rhombohedral Cu-In-Sn compound CuInSn in R-3m was studied in PBEsol (remark: without LO-TO splitting), where its highest Γ-point phonon frequency equals 160 cm^-1.